crystal, space group, method, result, observed
Nb2VRe, "P2/m, no. 10", PET-OMat-S (machine-learned potential), G_VRH 64.97 GPa; isotropic Young's modulus in the Voigt–Reuss–Hill (VRH) scheme 177.3 GPa; VRH Poisson's ratio 0.365; longitudinal wave velocity of the polycrystalline aggregate 5.300 km s⁻¹; transverse acoustic velocity v_T in polycrystalline form 2.445 km s⁻¹; θ_D^el 324.4 K, -
ZnO, F-43m, LDA, G_VRH 42.38 GPa; isotropic Young's modulus in the Voigt–Reuss–Hill (VRH) scheme 117.0 GPa; elastic stiffness coefficient c11 190.2 GPa; elastic stiffness coefficient c12 149.3 GPa; elastic stiffness coefficient c44 68.67 GPa, "ZnO (P63mc): shear modulus = 45.5 GPa (single crystal, 298 K), Young's modulus = 123 GPa (298 K, isotropic average from single-crystal elastic constants)"
Zn6STe5, Cm, Stillinger-Weber (force field), G_VRH 25.45 GPa; isotropic Young's modulus in the Voigt–Reuss–Hill (VRH) scheme 67.77 GPa, -
Ta2Mo4Co7, "R3m, no. 160", MACE-MPA-0 (machine-learned potential), G_VRH 88.86 GPa; isotropic Young's modulus in the Voigt–Reuss–Hill (VRH) scheme 234.9 GPa; elastic stiffness coefficient c11 343.4 GPa; elastic stiffness coefficient c12 159.1 GPa; elastic stiffness coefficient c13 150.2 GPa; elastic stiffness coefficient c33 373.1 GPa, -
W4Se7Te, "Cm, no. 8", PET-OMat-S+D3(BJ) (machine-learned potential), G_VRH 34.86 GPa; isotropic Young's modulus in the Voigt–Reuss–Hill (VRH) scheme 86.00 GPa; VRH Poisson's ratio 0.233, -
SiGe, Pmm2, r²SCAN, G_VRH 62.87 GPa; isotropic Young's modulus in the Voigt–Reuss–Hill (VRH) scheme 151.0 GPa; VRH Poisson's ratio 0.201; Vickers hardness H_V from an empirical formula 9.493 GPa; longitudinal wave velocity of the polycrystalline aggregate 6.549 km s⁻¹, -
Co2NiCu, I4/mmm, EAM (force field), G_VRH 68.70 GPa; isotropic Young's modulus in the Voigt–Reuss–Hill (VRH) scheme 181.4 GPa; elastic stiffness coefficient c11 217.8 GPa; elastic stiffness coefficient c12 146.0 GPa; elastic stiffness coefficient c13 143.4 GPa; elastic stiffness coefficient c33 214.1 GPa, -
PtPdAu6, P4/mmm, EAM (force field), G_VRH 32.39 GPa; isotropic Young's modulus in the Voigt–Reuss–Hill (VRH) scheme 91.53 GPa; elastic stiffness coefficient c11 199.1 GPa; elastic stiffness coefficient c12 163.3 GPa; elastic stiffness coefficient c13 162.9 GPa; elastic stiffness coefficient c33 198.5 GPa, -